DFT results

We ran PBEsol on cubic TiMnFePt (F-43m) (remark: without LO-TO splitting) and found that its highest zone-center phonon is 255 cm⁻¹.
We ran r2SCAN on the (101) surface of TiFe3Al2 (P4/mmm) (10.9 Å film) (remark: doubtful) and found that its density of states within about 0.2 eV of the Fermi level is 0.438 states/eV per atom, its spin polarisation near the Fermi level is -30.46 % and its largest spin moment on one atom is 3.129 μB.